Computed values

With learned potential, on a structure that it relaxed and DFT didn't, we obtain for the (0001) surface of Mn2Co5Ir13 (R3m) (slab: large) a nitrogen adsorption energy predicted by a machine-learning interatomic potential on a structure optimised by the potential rather than by DFT of -0.52 eV, an oxygen adsorption energy predicted by a machine-learning interatomic potential on a structure optimised by the potential rather than by DFT of 0.58 eV and an E_ads(N) − E_ads(O) from an MLIP (MLIP-relaxed structure, no DFT relaxation) of -1.10 eV.